Calculated properties

| Compound | System | Theory | Remark | Largest H-Ge-H angle (at the central atom) [degrees] |
|---|---|---|---|---|
| gaseous Ge2H6⁻ | doublet, anion of: digermane | ωB97X-D3(BJ) | the ion is at best metastable | 101 |